{"compound": "a free-standing (010) film of 6 cation layers cut from polar orthorhombic (Pca21) HfO2", "system": "polar axis c, with 2 HF taken up on each face per 26 Å² cell", "method": "r2SCAN+rVV10", "remark": "not checked against measurements; sensitive to the arrangement of H; the k-mesh can miss a band edge", "energy from the valence band maximum to the vacuum level (average of both surfaces) [eV]": 7.92, "χ (mean of both faces) [eV]": 2.85, "theoretical band gap (counting any surface states) [eV]": 5.1}
{"compound": "amorphous Ga2O3", "system": "O atom (bonded to 3 Ga; 3.37 Å from the defect) at an O vacancy holding one H (charge +1; as H on metal; the missing O was bonded to 3 Ga; nearest metals Ga at 1.8 Å, Ga at 2.0 Å, Ga at 2.3 Å, Ga at 3.1 Å and Ga at 3.2 Å)", "method": "DFT-r2SCAN", "remark": "not checked against measurements; a learned potential made the glass; without the cell's charged background, about 0.2 eV higher per unit of positive charge; with the core hole its sign may differ", "initial-state ΔBE(O 1s) vs. the O mean in the defect-free film [eV]": 0.37, "ΔEB(O 1s, initial state) with respect to the same site in the defect-free cell [eV]": -0.01}
{"compound": "AlF3/Al3Ti(110) (Al-terminated)", "method": "rev-vdW-DF2", "ΔE_ZPE upon adsorption [eV]": 0.01, "net Bader charge of the adsorbate [e]": -1.15, "work-function difference between the surface with and without the adsorbate, one adsorbate per 1.4 nm² [eV]": 0.52, "highest harmonic vibrational frequency of the adsorbate [cm^-1]": 770}
{"compound": "gas-phase reaction YCp2(CF3) → YCp2 + CF3", "method": "ωB97M(2)//PBE0-D3(BJ)", "remark": "not checked against measurements", "bond dissociation energy at 298 K (as an enthalpy) [kJ mol⁻¹]": 364.6}
{"compound": "a-In-Ga-Zn-O (In:Ga:Zn = 3:2:1) containing an H_i defect", "system": "sample #7 (174 atoms), Fermi level at the CBM, relative to ½H2", "method": "HISS", "remark": "a learned potential made the glass; not checked against measurements", "E_form (q = +1, most stable site) [eV]": -0.90, "lowest formation energy over sites at charge -1, considering only hydride configurations at -1 [eV]": 0.56, "most-stable-site formation energy (charge -1, OH plus two adjacent trapped electrons) [eV]": -0.34}
{"compound": "hcp Ru", "space_group": "P63/mmc", "system": "Co on Ru's site", "method": "DFT-PBEsol", "remark": "this method missed its lab check", "ΔEf at a hydrostatic volume change ΔV/V0 = -1.5% [meV]": -98, "ΔEf at a hydrostatic volume change ΔV/V0 = +1.5% [meV]": 90, "formation energy relative to the unstrained crystal at -2% biaxial strain in the (001) plane [meV]": -207, "formation energy relative to the unstrained crystal at +2% biaxial strain in the (001) plane [meV]": 147, "formation energy relative to the unstrained crystal at -1% strain under [100] uniaxial stress [meV]": -36, "formation energy relative to the unstrained crystal at +1% strain under [100] uniaxial stress [meV]": 29}
{"compound": "Li2PtIn", "space_group": "F-43m", "method": "r2SCAN + Boltzmann transport with electron-phonon scattering", "remark": "this method missed its lab check on Hall coefficients for a constant mean free path", "ordinary Hall coefficient R0 in the weak-field limit at 295 K (negative for electron-like carriers) [×10⁻¹⁰ m³/C]": 1.01, "phonon-limited Hall mobility μH at 295 K [cm2/V·s]": 11}
{"compound": "clean platinum (111) surface", "system": "reaction BuPO3H2 → C4H10O3P* + H* (by C-H scission; BuPO3H2 = butylphosphonic acid), 1.07 nm² supercell", "method": "r2SCAN+rVV10", "remark": "its electronic state is in doubt", "q_Bader of the reacting Pt atom at the transition state [e]": 0.04, "q_Bader of the reacting C atom at the transition state [e]": -0.11, "q_Bader of the reacting H atom at the transition state [e]": 0.09}
{"compound": "organosilicate glass (SiCOH) with CH3/Si = 1/3 (Si30C10O55H30 model)", "system": "one Cl2 molecule", "method": "transition-state theory on PBE0-D3(BJ) on r2SCAN+rVV10 geometries", "remark": "not checked against measurements; the glass is a bond-switching model; uncertain by an order of magnitude or more; a real film may be far more permeable; in some cells a lower path may be missing, or the top is approximate, as no saddle converged", "log₁₀[P/(mol m⁻¹ s⁻¹ Pa⁻¹)] for the dilute gas at 200 °C, 5-cell median": -21.2, "log₁₀[P/(mol m⁻¹ s⁻¹ Pa⁻¹)] for the dilute gas at 400 °C, 5-cell median": -19.4}
{"compound": "loss of one H atom from adsorbed CCHO to the Mo(111) surface, leaving CCO* and H*", "method": "optB88-vdW//rev-vdW-DF2", "remark": "not checked against measurements", "ΔE of reaction with adsorbates at infinite separation [eV]": -0.18}
{"compound": "gas-phase reaction GeMe3(OH) → GeMe3 + OH", "method": "PBE0-D3(BJ)", "d(Ge-O) to the leaving ligand in the reactant [Å]": 1.794, "total Wiberg-Mayer bond order to the dissociating ligand": 0.78, "compliance-based force constant of the bond that breaks [N/m]": 353, "net Bader charge on the leaving group in the reactant [e]": -0.67, "vertical bond dissociation energy, electronic energy only [kJ mol⁻¹]": 445}
{"compound": "zircon-type hafnium(IV) silicate", "system": "titanium hopping between interstitial positions, path: the lowest for long-range travel along one line, charge +2", "method": "DFT-PBEsol", "remark": "the supercell may bias an open shell's anisotropy; not checked against measurements", "dE_m/dε for in-plane biaxial strain, (001) plane (ε > 0 in tension) [meV/%]": -76, "min. dE_m/dε over orientations (uniaxial stress ∥ [100], tensile ε > 0) [meV/%]": -43, "maximum strain derivative of the migration barrier over orientations, uniaxial stress along [100] (tensile strain positive) [meV/%]": -29}